Simulation summary

With GGA-PBEsol, we obtain for the band of the N-C stretch of CH3 bonded to N (mixed with the C-C stretch of CH3 bonded to C; 2 modes per cell) at the reacting site after the step Si-H* + Hf(NEtMe)4 → Si-Hf(NEtMe)3* + HNEtMe on Si(100)-(2×1), with one H on each dimer atom (1.2 nm² cell) (remark: not checked against measurements; the product may have lower forms; rough, from few k-points) an absolute IR intensity A per cell (E ∥ surface, both directions summed) of 150 km/mol.
Calculations on the band of the bend of CH bonded to two C (mixed with the rock of CH3 bonded to O; the 2nd highest in wavenumber of 7 such; 2 modes per cell) at the reacting site after the step O-H* + SiPh(OMe)3 → O-SiPh(OMe)2* + MeOH on α-cristobalite SiO2(101) with 4.9 single silanols per nm² (1.6 nm² cell) with GGA-PBEsol (remark: not checked against measurements; the product may have lower forms) yield an IR intensity per cell from the dynamic dipole normal to the surface of 6.0 km/mol.
With r2SCAN+rVV10, we obtain for the band of the symmetric Si-H stretch of SiH2 bonded to I and N (one mode per cell) at the reacting site after the step N-H* + SiH2I2 → N-SiH2I* + HI on β-Si3N4(0001) functionalized with NH2 at 6.0/nm² and NH at 6.0/nm² (cell area 1.5 nm²) (remark: not checked against measurements; the product may have lower forms) an IR intensity per cell from the dynamic dipole normal to the surface of 13 km/mol.